- BaS$_3$ (barium sulfide) in P-42$_1$m, tetragonal, arsenic atom occupying a sulfur lattice site, site 2c at 0 0.5 0.21: DD-RSH-CAM (0/+) charge transition level above the VBM 0.69 eV, (0/+) charge transition level below the CBM 2.23 eV, (−/0) charge transition level above the VBM 1.59 eV, (−/0) charge transition level below the CBM 1.33 eV